Simulation summary

orthorhombic tetracalcium aluminoferrite (space group Ima2), (010) surface
functional: r²SCAN
remark: may be polar
E<sub>surf</sub>: 2.03 J m-2

Sr4Sb2O (space group I4/mmm), (102) surface
functional: r2SCAN+rVV10
E<sub>surf</sub>: 0.52 J m-2

A15 GeMo<sub>3</sub>, (211) surface
functional: r²SCAN
E<sub>surf</sub>: 2.55 J m-2

A15 Mo3Sn (space group Pm-3n), (110) surface
functional: r²SCAN
E<sub>surf</sub>: 2.35 J m-2

monoclinic S<sub>6</sub>Sb<sub>3</sub>Y (space group P2<sub>1</sub>/m), (100) surface
functional: r2SCAN+rVV10
remark: perhaps lowered by a distortion
E<sub>surf</sub>: 0.30 J m-2

C40 tantalum disilicide, (10-10) surface
functional: r²SCAN
E<sub>surf</sub>: 2.40 J m-2

Cr5Ga (space group P-3m1), (10-11) surface
functional: r²SCAN
E<sub>surf</sub>: 2.11 J m-2

Ag3F8 (space group P21/c), (11-1) surface
functional: r²SCAN
E<sub>surf</sub>: 0.23 J m-2

orthorhombic BeO<sub>2</sub>Zn (space group Pna2<sub>1</sub>), (210) surface
functional: r²SCAN
E<sub>surf</sub>: 1.28 J m-2

TiV2C2 (space group Immm), (103) surface
functional: r²SCAN
E<sub>surf</sub>: 2.28 J m-2

cubic Ag<sub>3</sub>Ni<sub>4</sub>O<sub>12</sub>Sc (space group Im-3), (310) surface
functional: r²SCAN
E<sub>surf</sub>: 1.59 J m-2

half-Heusler BiNiSc (space group F-43m), (210) surface, ISPIN = 1
functional: r²SCAN
E<sub>surf</sub>: 1.39 J m-2

hexagonal S<sub>3</sub>SbSc<sub>4</sub> (space group P6<sub>3</sub>/mmc), (20-23) surface
functional: r²SCAN
E<sub>surf</sub>: 0.94 J m-2

monoclinic Au<sub>7</sub>Pd<sub>5</sub> (space group C2/m), (001) surface
functional: r²SCAN
E<sub>surf</sub>: 1.10 J m-2

TiAg3 (space group P4/nmm), (001) surface
functional: r²SCAN
E<sub>surf</sub>: 0.96 J m-2

orthorhombic B<sub>2</sub>MoTa (space group Amm2), (015) surface
functional: r²SCAN
E<sub>surf</sub>: 3.31 J m-2

elpasolite Cs2NaYF6 (space group Fm-3m), (210) surface
functional: r2SCAN+rVV10
E<sub>surf</sub>: 0.54 J m-2

orthorhombic aluminum tetraoxycarbide (space group Cmc2<sub>1</sub>), (010) surface
functional: r2SCAN+rVV10
E<sub>surf</sub>: 1.60 J m-2

C14 Laves phase Fe<sub>2</sub>Zr, (10-11) surface
functional: r²SCAN
E<sub>surf</sub>: 2.47 J m-2

tetragonal LaOSbZn (space group P4/nmm), (103) surface
functional: r²SCAN
remark: may be polar
E<sub>surf</sub>: 0.72 J m-2

27R-silicon carbide (space group R3m), (11-23) surface
functional: r2SCAN+rVV10
remark: may be polar
E<sub>surf</sub>: 3.54 J m-2
lab value: SiC (hexagonal, P63mc): mean surface energy = 3 J/m²

Zr23S32 (space group P1), (001) surface
functional: r²SCAN
E<sub>surf</sub>: 0.53 J m-2

orthorhombic Rb<sub>5</sub>Se<sub>4</sub>Tl (space group Pmmn), (100) surface
functional: r2SCAN+rVV10
E<sub>surf</sub>: 0.29 J m-2

Cu2TeS (space group Pca21), (001) surface
functional: r²SCAN
E<sub>surf</sub>: 0.30 J m-2